DFT results

[transition-state theory on rev-vdW-DF2//r2SCAN+rVV10 (no better than guessing on published processes)] pristine W(110) compared to a-SiO₂ with a surface OH density of 4.1 per nm², initial uptake of tricarbonyl(trimethylenemethane)ruthenium after the inhibitor acetylacetone (enol) (100 Pa; a full layer wherever it stays), gas-phase precursor at a pressure of 10 Pa (remark: this method missed its lab check on sticking probabilities; first steps on ideal surfaces, not a film's selectivity; one patch of a glass that a learned potential made; the limits are for a further step that takes 1 s or no time; the reference surface relaxed to a lower form; the slab has a lower form; this approach missed its lab check on selectivity; uptake on W(110) is rough): lower limit of log10 of the uptake-rate ratio W(110)/SiO₂ at 250 °C = -21.7, lower limit of log10 of the uptake-rate ratio W(110)/SiO₂ at 350 °C = -18.5, upper bound of log_10(r_W(110)/r_SiO₂), r = uptake rate, at 250 °C = -19.3, upper bound of log_10(r_W(110)/r_SiO₂), r = uptake rate, at 350 °C = -14.5